Computed values

According to RPBE on r²SCAN geometries, Ta diffusion via vacancies in Al2Cu (space group I4/mcm) (substitutional on the Al site, paired with V_Al) (remark: not checked against measurements; activation energies built on it missed their lab check) has an in-plane migration barrier, (110) plane of 1.34 eV, an upper limit on the migration energy for diffusion in all three dimensions of 2.76 eV and a peak energy of the highest impurity–vacancy exchange step, measured from the most strongly bound impurity–vacancy pair of 1.34 eV.
At the DFT (r2SCAN) level, interstitial Al (Al_i) in CaAl4 (space group I4/mmm) (remark: this method missed its lab check on diffusion in compounds) shows a basal-plane migration energy of 0.37 eV, an E_a for diffusion in the a–b plane, formation energy included, stoichiometric material at 300 °C of 2.43 eV, a c-axis migration barrier of 0.73 eV and an E_a of diffusion along [001], formation energy included, stoichiometric material at 300 °C of 2.79 eV.
According to PBEsol on r²SCAN geometries, Mo hopping between interstitial positions in NiSi (space group Pnma) (cell setting with b < a < c) (remark: not checked against measurements) has a migration barrier E_m (∥ [010]) of 2.99 eV, an in-plane migration barrier, (001) plane of 3.14 eV, an upper limit on the migration energy for diffusion in all three dimensions of 3.53 eV, an E_sol of Mo at the highest saddle point (μ_Mo = E_bulk) of 5.18 eV, an E_int − E_min, with E_int for the true interstitial and E_min for the lowest-energy form, on a host site of 2.24 eV and an interstitial migration energy E_m along a path that never takes a substitutional site of 1.12 eV.
According to DFT-PBEsol, diffusion of the Al vacancy along the Σ9 (221)[1-10] symmetric tilt grain boundary in CsCl-type NiAl (remark: not checked against measurements) has a [1-10] migration barrier of 1.40 eV, a [11-4] migration barrier of 1.66 eV, a migration barrier along the easiest direction, referenced to bulk of -0.50 eV and a migration barrier in the easiest direction minus the bulk's, plus the segregation energy of -0.78 eV.
At the PBEsol on r²SCAN geometries level, Ru diffusion via vacancies in MoC (space group P-6m2) (substitutional on the Mo site, paired with V_Mo) (remark: not checked against measurements; activation energies built on it missed their lab check) shows a migration barrier E_m (∥ [001]) of 3.49 eV, an upper limit on the migration energy for diffusion in all three dimensions of 3.88 eV and a peak energy of the highest impurity–vacancy exchange step, measured from the most strongly bound impurity–vacancy pair of 2.27 eV.
At the DFT-PBEsol level, H hopping between interstitial positions in beta-Si3N4 (path: the lowest for long-range travel along one line, charge +1) (remark: not checked against measurements) shows a migration energy barrier of 1.05 eV, a volume of migration, defined as +∂E_m/∂p of -0.8 Å³, a biaxial strain sensitivity of the activation energy for migration, (001) plane, tension positive of 2 meV/%, a smallest signed change in migration barrier per unit tensile strain over all orientations, uniaxial stress along [100] of -34 meV/% and a highest change in migration barrier per unit tensile strain over all orientations, uniaxial stress along [100] of 29 meV/%.
According to RPBE, diffusion of the Ni vacancy along the coincidence interface of NiAl(110) with bcc Ta(110) (2:3 coincidence cell, rotation angle 0°, Ta strained by 0.1% and 0.1%) (remark: the same calculation in r2SCAN missed its lab check; an idealized interface; may depend on the cell's width) has a [1-10] migration barrier of 1.88 eV, a migration barrier along the easiest direction, referenced to bulk of -1.18 eV and a migration barrier in the easiest direction minus the bulk's, plus the segregation energy of -1.16 eV.
At the DFT (r2SCAN) level, Ni diffusion via vacancies in TaC (space group Fm-3m) (substitutional on the C site, paired with V_C) (remark: not checked against measurements; activation energies built on it missed their lab check) shows a migration barrier in all three dimensions of 2.74 eV and a peak energy of the highest impurity–vacancy exchange step, measured from the most strongly bound impurity–vacancy pair of 2.16 eV.